{"formula": "CsCl-type MgY(110)", "xc": "r²SCAN", "work function [eV]": 3.65}
{"formula": "hafnium zirconium nitride (HfZr4N4)", "sg": "I4/m", "case": "(001) surface", "xc": "r²SCAN", "work function [eV]": 2.73}
{"formula": "perovskite-type BCeRh3(221)", "xc": "r2SCAN+rVV10", "work function [eV]": 3.86}
{"formula": "intermetallic Ta2NbRe(210)", "sg": "Fm-3m", "xc": "r²SCAN", "work function [eV]": 4.07}